Computed values

## Fe2ZnAl (P4/mmm, #123), neutral Zn monovacancy, 32-atom cell, μ_i = μ_i(pure element)
DFT (r2SCAN) results
formation energy E_f: 1.45 eV

## CdHg2S2Se (Cmc21)
HSE12+SOC results
theoretical largest gap near E_F: 1.073 eV
theoretical HOMO-LUMO energy gap ΔE_HL: 1.073 eV